First-principles data

- 1T-tin diselenide, atomically thin sheet, number of layers: 4: PBE+D3 (remark: doubtful: the cell may not be fully relaxed) cleavage energy 0.34 J/m²
- ZrHf₂S₄Se₂ (C2/m, monoclinic), atomically thin sheet, thickness 1 layer: MACE-MPA-0+D3(BJ) (machine-learned potential) cleavage energy 0.43 J/m²
- BiSbSe₃ (R3m, rhombohedral), atomically thin sheet, number of layers: 2: PBE+D3(BJ) cleavage energy 0.41 J/m²
- ordered Sn₀.₅Ge₀.₅S₀.₅Se₁.₅ (Cm, monoclinic), atomically thin sheet, number of layers: 4: PET-OMAD-S+D3(BJ) (machine-learned potential) cleavage energy 0.63 J/m²
- ordered W₀.₅Mo₀.₅STe (Pm, monoclinic), atomically thin sheet, number of layers: 2: PBE+D3(BJ) cleavage energy 0.56 J/m²
- GaTeCl (Pnnm, orthorhombic), atomically thin sheet, number of layers: 3: r²SCAN+D3(BJ) cleavage energy 0.25 J/m²
- boron phosphide (P6₃/mmc, hexagonal), atomically thin sheet, thickness 1 layer: LDA cleavage energy 0.18 J/m²
- Mn₂CrO₆ (Cmce, orthorhombic), atomically thin sheet, thickness 1 layer: MACE-MPA-0+D3(BJ) (machine-learned potential) cleavage energy 0.23 J/m²
- ordered In₀.₅Ga₀.₅S₀.₅Se₀.₅ (P3m1, trigonal), atomically thin sheet, thickness 1 layer: PET-OMat-S+D3(BJ) (machine-learned potential) cleavage energy 0.29 J/m²
- WSTe (R3m, rhombohedral), atomically thin sheet, number of layers: 2: r²SCAN+D3(BJ)-ATM cleavage energy 0.49 J/m²
- alpha-MoO3 (Pnma), sheet, 1 layer: optB88-vdW cleavage energy 0.48 J/m²
- niobium diselenide (P6₃/mmc, hexagonal), atomically thin sheet, thickness 1 layer: PBE+D3(BJ) cleavage energy 0.64 J/m²
- SnTa₂Se₆ (C2/m, monoclinic), atomically thin sheet, thickness 1 layer: PBE+D3(BJ) cleavage energy 0.51 J/m²
- SnSSe (Cm, monoclinic), atomically thin sheet, thickness 1 layer: PET-MAD-S 1.6+D3(BJ) (machine-learned potential) cleavage energy 0.29 J/m²
- MnS2 (P-1), sheet, 2 layers: PBE+D3(BJ) cleavage energy 0.46 J/m²
- SnVSe₄ (P2/m, monoclinic), atomically thin sheet, thickness 1 layer: PBE+D3(BJ) cleavage energy 0.47 J/m²